We ran r2SCAN meta-GGA on Mg2HfNbN4 in P2/m and found that its Im ε_inter at ħω = 0.5 eV is 1.3, its Im ε_inter at ħω = 0.75 eV is 0.45, its Im ε_inter at ħω = 1 eV is 0.32, its Im ε_inter at ħω = 1.25 eV is 0.30, its Im ε_inter at ħω = 1.5 eV is 2.0 and its Im ε_inter at ħω = 2 eV is 0.31.

We ran r2SCAN meta-GGA on Ti4ZnGe7 in I-4m2 and found that its Im ε_inter at ħω = 0.5 eV is 47, its Im ε_inter at ħω = 0.75 eV is 32, its Im ε_inter at ħω = 1 eV is 36, its Im ε_inter at ħω = 1.25 eV is 33, its Im ε_inter at ħω = 1.5 eV is 29 and its Im ε_inter at ħω = 2 eV is 27.

We ran r2SCAN meta-GGA on IrScSn₂ in Cmcm and found that its Im ε_inter at ħω = 0.5 eV is 23, its Im ε_inter at ħω = 0.75 eV is 23, its Im ε_inter at ħω = 1 eV is 29, its Im ε_inter at ħω = 1.25 eV is 32, its Im ε_inter at ħω = 1.5 eV is 33 and its Im ε_inter at ħω = 2 eV is 24.

When MoTa₇ in R3̄m is calculated with r2SCAN meta-GGA, the Im ε_inter at ħω = 0.5 eV is 123, the Im ε_inter at ħω = 0.75 eV is 59, the Im ε_inter at ħω = 1 eV is 24, the Im ε_inter at ħω = 1.25 eV is 14, the Im ε_inter at ħω = 1.5 eV is 11 and the Im ε_inter at ħω = 2 eV is 12.

We ran r2SCAN meta-GGA on Ga₃Ni₂Y in Cmcm and found that its Im ε_inter at ħω = 0.5 eV is 44, its Im ε_inter at ħω = 0.75 eV is 31, its Im ε_inter at ħω = 1 eV is 27, its Im ε_inter at ħω = 1.25 eV is 29, its Im ε_inter at ħω = 1.5 eV is 25 and its Im ε_inter at ħω = 2 eV is 15.

When GeNb₂ in Pnma is calculated with r2SCAN meta-GGA, the Im ε_inter at ħω = 3 eV is 17 and the Im ε_inter at ħω = 5 eV is 10.

We ran r2SCAN meta-GGA on Al₅CuY₃ in P6̄2m and found that its Im ε_inter at ħω = 3 eV is 14 and its Im ε_inter at ħω = 5 eV is 7.2.

When AsC₃V₄ in P6₃/mmc is calculated with r2SCAN meta-GGA, the Im ε_inter at ħω = 3 eV is 13 and the Im ε_inter at ħω = 5 eV is 13.